According to DFT (r2SCAN), a statistically disordered mixed crystal of V0.75Hf0.25B2 (P6/mmm) has an atomic volume of 8 Å³ per atom.